Computed values

Task: estimate the HSE result for Pd5Au4Ag2 (space group P-1, no. 2) (remark: doubtful: it includes the strain energy of another functional's geometry).
Answer: ΔH_f -0.15 eV atom⁻¹

Task: estimate the rVV10 result for a two-dimensional crystal of Ni5AlSe2 (space group I4/mmm, no. 139) (2-layer).
Answer: electron work function 4.90 eV

Task: estimate the HSE result for the (110) surface of Ba2Hf3O8 (space group C2/m) (11.4 Å film).
Answer: calculated E_g (direct) 5.052 eV

Q: What does GGA-PBEsol give for nitrogen at the oxygen position (next to 2 Ge and 1 Ti) in TiGeO4 (space group Pmc21, no. 26) (1 out of 16)?
A: The net μ_spin per cell is 1 μ_B and the maximum atom-resolved spin moment is 0.625 μ_B.

Task: estimate the GGA-PBEsol result for the (110) surface of ZrRuFeSn (space group F-43m) (6.7 Å film) (remark: doubtful).
Answer: γ_surf 2.05 J/m2

Q: What does BEEF-vdW give for Ge5Si2C (space group Pm, no. 6)?
A: The DOS near E_F (about ±0.4 eV) is 0.106 states/eV per atom.

Q: What does r2SCAN+D3(BJ)-ATM give for an In2Ga3P2Sb3(010) slab (space group Cm, no. 8) (4.2 Å thin film)?
A: The calculated band gap is 1.62 eV.

Q: What does r²SCAN give for Hf5Se4 (space group I4/m)?
A: The atomic volume is 21.2 Å3/atom.

Task: estimate the GGA-PBEsol result for an InGa2Al2P5(100) slab (space group I-4m2, no. 119) (5.9 Å thin film).
Answer: calculated E_g (direct) 0.537 eV

Q: What does r2SCAN+D3(BJ)-ATM give for chlorine at the selenium position in a sheet of Mo2SSeTe2 (1 out of 6)?
A: The calculated largest energy gap near the Fermi level is 1.180 eV and the calculated gap between the highest occupied and lowest unoccupied levels is 0.000 eV.

Q: What does rVV10 give for a neutral Ga-on-Se antisite (site 2 of 3) in In4Ga2Te3Se3 (space group P3m1) (36-atom cell, from the pure elements)?
A: The energy of formation is 2.46 eV.

Task: estimate the r²SCAN result for a Mg8Au3Bi2(010) slab (space group Cmmm, no. 65) (21.9 Å thin film).
Answer: avg. NN distance r_NN 2.786 Å, extent of the slab's atomic coordinates along the surface normal 21.50 Å and smallest interatomic separation 2.666 Å